First-principles data

transition-state theory on ωB97M-V//r2SCAN+rVV10 predicts that the reaction HfCl4 → HfCl3* + Cl* at a full inhibitor layer of benzoic acid (bound by PhCOOH + OH* → C7H5O2* + H2O; 5.0 per nm²) on amorphous HfO2 with 6.7 OH per nm² (1.19 nm² cell, gas at 10 Pa) (remark: not checked against measurements; a higher saddle may lie on the way; one patch of a glass that a learned potential made; the product can fall back, so it assumes a further step that takes 1 s; with estimated vibrations) has a log10 of the site-normalised net rate (s⁻¹) at 150 °C, parallel reactions not considered of -31.7, a log10 of the site-normalised net rate (s⁻¹) at 250 °C, parallel reactions not considered of -28.2 and a log10 of the site-normalised net rate (s⁻¹) at 350 °C, parallel reactions not considered of -25.9.